Calculated properties

Within DFT-PBEsol, ordered Zr$_{0.5}$Ti$_{0.5}$GeSi (space group C2) is found to have a density of states within about 0.2 eV of the Fermi level of 0.352 states/eV per atom, a shear modulus (Hill average) of 96.72 GPa, a Young's modulus (Hill average) of 233.9 GPa, a Drude plasma energy (mean over directions) of 5.170 eV, a resistivity times mean free path, ρλ (mean over directions) of 12.87 10⁻¹⁶ Ω m² and a Poisson's ratio (Hill average) of 0.209.

HfMoSn$_2$S$_8$ (space group C2/m) (+0.75% (010) biaxial strain) was studied in DFT (r2SCAN), where its lattice constant a equals 12.71 Å, its lattice constant b equals 7.386 Å, its lattice constant c equals 7.141 Å, its density equals 4.553 g/cm³, its mean distance to the nearest neighbour equals 2.488 Å and its shortest distance from Sn to its first shell of neighbours equals 2.577 Å.

TaVGe (space group P4/nmm) was studied in DFT (r2SCAN), where its volume equals 15.2 Å³ per atom.

Nb$_2$C (space group P$\bar{3}$m1) (+1.6% (10$\bar{1}$0) biaxial strain) was studied in DFT (r2SCAN) (remark: without LO-TO splitting), where its top optical phonon equals 625 cm⁻¹.

Within hybrid DFT (HSE06), Ag$_2$CuMg (space group Pmm2) is found to have a bulk modulus of 79 GPa.

Within hybrid DFT (HSE06), SrLiSi (space group P6$_3$/mmc) is found to have a volume of 24.7 Å³ per atom.

Sc$_3$PtO (space group Pm$\bar{3}$m) was studied in DFT (LDA), where its lowest optical phonon at the zone centre (negative if imaginary) equals 95.45 cm⁻¹.

calcium ferrite-type CaAl2O4 (space group Pnma) was studied in r2SCAN+D3(BJ), where its static permittivity equals 10.9.

RbNaAuBi (space group Ama2) was studied in DFT (r2SCAN) (remark: doubtful), where its mean electronic relative permittivity equals 9.514 and its long-wavelength refractive index (mean over directions) equals 3.084.

Within hybrid DFT (HSE06), CdPb$_3$Sn$_2$S$_6$ (space group Pm) is found to have an energy of formation of -0.51 eV per atom.

WV$_3$S$_8$ (space group P$\bar{6}$m2) was studied in rVV10, where its bulk modulus equals 53 GPa.

NiAg$_2$ (space group I4/mmm) was studied in DFT-PBEsol, where its lowest optical phonon at the zone centre (negative if imaginary) equals 110.8 cm⁻¹.

Co$_3$In$_2$Ge (space group Cmmm) was studied in DFT (LDA), where its density of states within about 0.2 eV of the Fermi level equals 0.690 states/eV per atom.

Within DFT (r2SCAN), Rb$_2$PdS$_2$ (space group Immm) (-0.5% [100] uniaxial strain) is found to have a volume of 26.4 Å³ per atom.

Bi$_2$ScAlO$_6$ (space group R3) ((0001) biaxial strain, ε$_∥$ = +1.5%, ε$_⊥$ = 0) was studied in DFT (LDA), where its energy relative to the unstrained cell equals 6.074 meV/atom and its mean in-plane stress, positive in tension equals 5.722 GPa.

GaVO4 (space group C2/m) was studied in WC (remark: doubtful: it includes the strain energy of another functional's geometry), where its energy of formation equals -2.20 eV per atom.

Within DFT (r2SCAN), LaTiPd$_2$Zn (space group I$\bar{4}$m2) is found to have a lowest optical phonon at the zone centre (negative if imaginary) of 77.61 cm⁻¹.

Within hybrid DFT (HSE06), RuPt$_3$Ni$_2$ (space group P3m1) (lattice parameters set to RuCo$_3$Ni$_2$ values) is found to have a calculated band gap of 0.00 eV.

Within MACE-MPA-0 (machine-learned potential), MnAl$_2$Pd$_9$ (space group P$\bar{3}$m1) is found to have a volume of 15.1 Å³ per atom.

ordered Sc$_{0.875}$Al$_{0.125}$N (space group Cmmm) was studied in r2SCAN+rVV10, where its hole mass (harmonic mean over directions) equals 0.357 m_e.

HfCu$_3$Se$_4$ (space group P$\bar{4}$3m) was studied in DFT (r2SCAN), where its energy of formation equals -0.63 eV per atom.

Within DFT (LDA), Y$_2$O$_3$ (space group Pbcn) (external pressure of 20 GPa) is found to have a calculated smallest direct gap of 4.300 eV. Measurements on Y2O3 (Ia-3) at ambient pressure find a band gap of 5.6 eV (approximate value).

Within r2SCAN+rVV10, BaCa2LaIr (space group P4/mmm) is found to have an energy of formation of -0.28 eV per atom.

Rb$_2$Na$_2$ZrS$_3$Se (space group P1) was studied in DFT-PBEsol, where its energy of formation equals -1.30 eV per atom.